First-principles data

crystal, symmetry, system, method, remark, result
PdNiSTe, "P3m1, no. 156", -, rSCAN, -, density of states N(E) averaged over approximately EF ± 0.4 eV 0.553 states/eV per atom
NbPbSi2C2Sn2, Pm, 1 + 1 superlattice, DFT-PBEsol, -, density of states N(E) averaged over approximately EF ± 0.4 eV 0.326 states/eV per atom
AgCuNiIn, "P4/mmm, no. 123", "(1,1) superlattice", DFT-r2SCAN, -, density of states N(E) averaged over approximately EF ± 0.4 eV 0.450 states/eV per atom
PdPtGeSi, Pmn21, 2 + 2 superlattice, revPBE, -, density of states N(E) averaged over approximately EF ± 0.4 eV 0.261 states/eV per atom
MnFeCoNi, "Pmmm, no. 47", "(2,2) superlattice", WC, -, density of states N(E) averaged over approximately EF ± 0.4 eV 1.246 states/eV per atom; spin polarization near the Fermi level -15.34 %; maximum site-projected spin moment 2.739 μB
ordered TaMo0.5W0.5N2, "P-6m2, no. 187", "(2,2) superlattice", DFT-r2SCAN, -, density of states N(E) averaged over approximately EF ± 0.4 eV 0.395 states/eV per atom
ordered SnTe0.5S0.5Se, "Cm, no. 8", "(1,1) superlattice", DFT (LDA), -, density of states N(E) averaged over approximately EF ± 0.4 eV 0.266 states/eV per atom
LaPd2Sb2, "P4/nmm, no. 129", -, DFT-PBE, -, density of states N(E) averaged over approximately EF ± 0.4 eV 0.422 states/eV per atom
alpha-ThSi2-type SrSi2, -, -, revPBE+D3(BJ), -, density of states N(E) averaged over approximately EF ± 0.4 eV 0.303 states/eV per atom
Zr3Nb3Hg2, "R32, no. 155", "(1,1) superlattice", DFT-r2SCAN, doubtful, density of states N(E) averaged over approximately EF ± 0.4 eV 0.945 states/eV per atom
SnSi2, Imma, -, RPBE, -, density of states N(E) averaged over approximately EF ± 0.4 eV 0.161 states/eV per atom
NbSbTe8, P422, 1 + 1 superlattice, rSCAN, -, density of states N(E) averaged over approximately EF ± 0.4 eV 0.319 states/eV per atom
TaTiCo4Al2, "P4/mmm, no. 123", "(2,2) superlattice", DFT-PBE, -, density of states N(E) averaged over approximately EF ± 0.4 eV 0.807 states/eV per atom; spin polarization near the Fermi level 0.75 %
Sc2ZrAs2Se2, Pmmm, -, DFT-PBE, -, density of states N(E) averaged over approximately EF ± 0.4 eV 0.385 states/eV per atom
Ta2VN3, "P-6, no. 174", -, DFT (LDA), doubtful, density of states N(E) averaged over approximately EF ± 0.4 eV 0.210 states/eV per atom
B2NAs, "R3m, no. 160", -, GFN1-xTB (tight binding), -, density of states N(E) averaged over approximately EF ± 0.4 eV 0.032 states/eV per atom
ordered InP0.5Sb0.5, "R3m, no. 160", -, DFT-PBEsol, -, density of states N(E) averaged over approximately EF ± 0.4 eV 0.077 states/eV per atom
ordered Si0.375Ge0.375Sn0.25, "Pm, no. 6", "(1,1) superlattice", DFT-PBEsol, -, density of states N(E) averaged over approximately EF ± 0.4 eV 0.120 states/eV per atom
Lu, P63/mmc, -, PBEsol+SOC, -, density of states N(E) averaged over approximately EF ± 0.4 eV 1.528 states/eV per atom
TiCrCoNiSb2, "R3m, no. 160", "(1,1) superlattice", DFT-PBEsol, -, density of states N(E) averaged over approximately EF ± 0.4 eV 0.523 states/eV per atom; spin polarization near the Fermi level 83.49 %; maximum site-projected spin moment 2.905 μB
Ti2CoRuPt2Cu2, Pmmm, 1 + 1 superlattice, DFT-PBEsol, doubtful, density of states N(E) averaged over approximately EF ± 0.4 eV 0.486 states/eV per atom; spin polarization near the Fermi level -7.59 %
TiTaNbC3, "P3m1, no. 156", -, DFT-PBEsol, -, density of states N(E) averaged over approximately EF ± 0.4 eV 0.315 states/eV per atom
Ir4Pd3Au3, "Pmmn, no. 59", "(2,2) superlattice", DFT-PBEsol, -, density of states N(E) averaged over approximately EF ± 0.4 eV 1.257 states/eV per atom
RuCo4, "C2/m, no. 12", -, DFT-r2SCAN, -, density of states N(E) averaged over approximately EF ± 0.4 eV 0.868 states/eV per atom; spin polarization near the Fermi level -36.68 %; maximum site-projected spin moment 1.937 μB